Simulation summary

crystal	symmetry	system	method	remark	result
Na₅InO₄	Pmmn, No. 59	point defect F_O (site 1 of 2), 1/16 substitution	SevenNet-0 (machine-learned potential)	-	substitution energy -1.7 eV
V4MoSn	Amm2	-	mBEEF	doubtful: it includes the strain energy of another functional's geometry	E_f -0.1 eV/atom
A15 V₃Ir	Pm-3n, No. 223	point defect Au_Ir, 1/8 substitution	hybrid DFT (HSE06)	-	substitution energy 2.4 eV
PdCo3SiGe3	Cm	-	DFT (r2SCAN)	-	cell length a 11.66 angstrom; b lattice parameter 3.584 angstrom; cell length c 5.441 angstrom
CsAuZnSe₂	C2/m, No. 12	point defect V_Cs⁰, 30-atom host supercell	B1WC	-	computed widest DOS gap near the Fermi level E_F 2.714 eV; computed highest occupied to lowest unoccupied eigenvalue gap 0.000 eV
Ga3B3NAs5	P2	neutral As vacancy (site 1 of 3), 24-atom cell, from the pure elements	r²SCAN+rVV10	-	E_form 0.9 eV
Ga₂Al₃N₅	Imm2, No. 44	-	WC	-	electron effective mass 0.26 m₀
DyTi₂In₃Ga	Fmm2, No. 42	-	DFT (PBEsol)	-	D(E) averaged from about 0.4 eV below to about 0.4 eV above E_F 1.516 states/eV per atom; spin polarization near E_F -41.26 %; largest local spin magnetic moment μ_spin 4.667 μ_B; mixing energy relative to DyTi₂Ga₄ and DyTi₂In₄ in the I4/mmm structure 19.06 meV atom⁻¹
monazite-type LaAsO4	P21/c	neutral As vacancy, 24-atom cell, from the pure elements	DFT (r2SCAN)	-	E_form 7.9 eV
stannite-type Cu₂ZnSiTe₄	-	point defect Nb_Zn, 1/4 substitution	DFT (r2SCAN)	doubtful: the moment doesn't fit the electron count, so bands are partly filled on this k-mesh	total spin moment m_s of the cell 1.148 μ_B; largest local spin magnetic moment μ_spin 0.962 μ_B
HfSi2	C2/c	Ga substituting for Hf, 1 in 10	PET-OMAD-S (machine-learned potential)	-	substitution energy 3.7 eV
ScV₂	I4/mmm, No. 139	-	DFT (LDA)	-	D(E) averaged from about 0.2 eV below to about 0.2 eV above E_F 0.982 states/eV per atom; mean Fermi velocity ⟨v_F⟩ 2.696 10⁵ m/s